Calculated properties

rhombohedral HgIn4As4Se in R3m, #160
functional: DFT (r2SCAN)
lowest optical phonon at the zone centre (negative if imaginary): 20.88 cm⁻¹

Zn2GeO4 in I-42m
functional: DFT (PBEsol)
lowest optical phonon at the zone centre (negative if imaginary): 133.8 cm⁻¹
mean electronic relative permittivity: 3.710
long-wavelength refractive index (mean over directions): 1.926
birefringence (extraordinary less ordinary index): 0.022
expt.: Zn2GeO4 (hexagonal, R-3): refractive index 1.802 (at 589 nm, along c)

Pd2In3 in P-3m1, -0.8% biaxial strain in the (0001) plane
functional: HSE03
lowest optical phonon at the zone centre (negative if imaginary): 89.58 cm⁻¹

Co4AlIn2Ge in Pmmm, +1.5% biaxial strain in the (001) plane
functional: CHGNet 0.3.0 (machine-learned potential)
lowest optical phonon at the zone centre (negative if imaginary): -108.1 cm⁻¹

monoclinic ordered Mg0.5Cd0.5Te0.5S0.5 in Pm, #6, under +1.8% shear between [001] and [010]
functional: hybrid DFT (HSE06)
lowest optical phonon at the zone centre (negative if imaginary): 28.84 cm⁻¹

tetragonal Ag2MgGeTe4 in I-4, #82
functional: DFT (PBEsol)
lowest optical phonon at the zone centre (negative if imaginary): 26.02 cm⁻¹

tetragonal Ir2CuZn in P4mm, #99, uniaxial [100] strain of -1.5%
functional: DFT (r2SCAN)
lowest optical phonon at the zone centre (negative if imaginary): 106.1 cm⁻¹

tetragonal ZrTiCuIn in P4mm, #99
functional: MACE-MPA-0 (machine-learned potential)
lowest optical phonon at the zone centre (negative if imaginary): 95.21 cm⁻¹